DFT results

r2SCAN predicts that substitutional Cu on the Ni site at the coincidence-site-lattice interface between Si-terminated NiSi$_{2}$(111) and N-terminated TiN(111) (most stable site, one solute atom per 0.88 nm², matched at 7:12 surface cells, rotated by 10.9°, TiN strained by -2.8% and -2.8%) (remark: an idealized interface, with no sites tried inside the TiN) has a shortest Cu-Si distance from the solute of 2.18 Å, a shortest Cu-Ni distance from the solute of 2.46 Å, a Bader charge of the Cu solute of -0.41 e and a Voronoi volume of the Cu solute of 12.4 Å³.